{"formula": "Cs3PmNb2O8", "sg": "P-3m1", "xc": "HSE06 hybrid DFT", "remark": "4f levels left out", "computed smallest valence-to-conduction band separation at the same k-point [eV]": 5.95}
{"formula": "ErScO2Te", "sg": "P2_1/m", "xc": "HSE06 hybrid DFT", "remark": "4f levels left out", "computed smallest valence-to-conduction band separation at the same k-point [eV]": 2.97, "computed fundamental gap including spin–orbit effects [eV]": 1.99, "computed smallest direct gap including spin–orbit coupling (SOC) [eV]": 2.88}
{"formula": "Ba2YbWO6", "sg": "P-1", "xc": "HSE06 hybrid DFT", "computed smallest valence-to-conduction band separation at the same k-point [eV]": 0.64}
{"formula": "RbBaBiO4", "sg": "I4mm", "xc": "r2SCAN meta-GGA", "computed smallest valence-to-conduction band separation at the same k-point [eV]": 1.92, "computed fundamental gap including spin–orbit effects [eV]": 1.52}